First-principles data

## OH-terminated amorphous SiO$_2$ (4.1 OH nm⁻²), tricarbonyl(trimethylenemethane)ruthenium adsorbed on a full inhibitor layer of (tert-butyl)(dimethylamino)dimethylsilane (bound by SiMe2(tBu)(NMe2) + H* → SiC6H15* + C2H7N; 2.1 per nm²), 1.45 nm² supercell
r2SCAN+rVV10 results
remark: not checked against measurements; one patch of a glass that a learned potential made; the slab has a lower form
energy change on adsorption of the intact molecule (negative if bound): -0.65 eV

## gas-phase electron-impact dissociative ionization GaCl$_2$(NSi$_2$H$_6$) + e⁻ → NSi$_2$H$_6$⁺ (rearranged) + GaCl$_2$ + 2e⁻
PBE0-D3(BJ)//ωB97X-D3(BJ) results
remark: not checked against measurements
thermochemical threshold at 0 K: 9.62 eV